DFT results

GGA-PBEsol gives B₂GaInN₄ (I4̄2m) a minimum optical phonon frequency ω_min at the Γ point (imaginary modes negative) of 205.7 1/cm, a mean electronic dielectric constant ε_∞ of 6.333 and an orientationally averaged refractive index in the long-wavelength limit of 2.517. PBE0 gives Ca₃F₂Ge (Cmcm) (with the lattice vectors of Ca₃SnF₂) a minimum optical phonon frequency ω_min at the Γ point (imaginary modes negative) of 52.05 1/cm. rev-vdW-DF2 predicts that BaO (P63/mmc) has a minimum optical phonon frequency ω_min at the Γ point (imaginary modes negative) of 82.44 1/cm. r²SCAN gives CdHgMgTe₄Zn (Cm) (biaxially strained by -3% in the (010) plane) a minimum optical phonon frequency ω_min at the Γ point (imaginary modes negative) of 22.63 1/cm. GGA-PBEsol gives MoP₂V (Imm2) a minimum optical phonon frequency ω_min at the Γ point (imaginary modes negative) of 200.4 1/cm, an electron-phonon coupling parameter of 0.343 and a conduction-electron mean free path at 300 K of 6.503 nm. PET-OMAD-S (machine-learned potential) gives Al₃Sc₂Zn (P6₃/mmc) a minimum optical phonon frequency ω_min at the Γ point (imaginary modes negative) of 88.96 1/cm. r²SCAN+D3(BJ) gives ordered SnSe₁.₅Te₀.₅ (P3m1) a minimum optical phonon frequency ω_min at the Γ point (imaginary modes negative) of 21.38 1/cm. vdW-DF3-opt2 gives AsGa₄PSb₂ (Pmm2) (uniaxial [010] strain of +1.5%, laterally clamped) a minimum optical phonon frequency ω_min at the Γ point (imaginary modes negative) of 55.93 1/cm.